Simulation summary

DFT-r2SCAN gives Ni20GaSn2B6 (Fm-3m) an atomic volume of 10.0 Å³/atom.

r2SCAN+rVV10 predicts that Zr2In2CdS8 (No. 20) has an atomic volume of 23.5 Å³/atom.